Q: What does r2SCAN give for C15 LaRh2?
A: The computed energy gap is 0.00 eV.
As measured, LaRh2 (Fd-3m) has a band gap of 0 eV (a metal, no gap).

Q: What does r2SCAN+U give for Cs2CuMnF6 [I4/mmm]?
A: The formation enthalpy is -2.69 eV per atom.

Task: estimate the r2SCAN result for U2GeO2 [P-3m1].
Answer: formation enthalpy -2.33 eV per atom

Q: What does r2SCAN give for Li4NpZrN4 [P-3m1]?
A: The ρ is 6.30 g/cm3, the formation energy ΔEcp relative to the most competing phases is 25 meV atom⁻¹ and the crystal binding energy relative to isolated atoms is 4.74 eV per atom.

Task: estimate the r2SCAN+rVV10 result for Tm2Ti2O5Te2 [I4/mmm].
Answer: ρ 6.63 g/cm3, formation energy ΔEcp relative to the most competing phases 82 meV atom⁻¹ and D(EF) 0.21 per eV per atom

Task: estimate the r2SCAN result for lanthanum nickel borocarbide (LaNi2B2C) [I4/mmm].
Answer: net spin moment 0.00 μB/atom

Task: estimate the r2SCAN result for Tl3ScF6 [C2/m] (no spin).
Answer: ρ 7.07 g/cm3 and crystal binding energy relative to isolated atoms 4.40 eV per atom

Task: estimate the PBE result for LuYAl2O6 [Pmn2_1].
Answer: average volume per atom 10.3 Å3/atom